formula, symmetry, case, theory, frequency below which heat is carried in 100 nm grains (50%) [cm-1], frequency below which heat is carried in 100 nm grains (90%) [cm-1]
BABF (BaAl(BO3)F2), No. 190, evaluated at temperature T = 300 K, r2SCAN, 80, 404
Al5O3N3, No. 25, evaluated at temperature T = 300 K, r2SCAN, 209, 406
Al4CON2, I-42m, at 300 K, r2SCAN, 245, 369
Zr2HfBa3O9, No. 164, evaluated at temperature T = 600 K, r2SCAN, 121, 312
SrGeS2, Pm, at 300 K, r2SCAN, 66, 158
Ag2SrP4O12, No. 125, evaluated at temperature T = 300 K, r2SCAN, 85, 495
nickel molybdate (NiMoO4), No. 63, evaluated at temperature T = 300 K, r2SCAN+U, 88, 227
Co3B7O13I, No. 161, evaluated at temperature T = 300 K, r2SCAN+U, 116, 387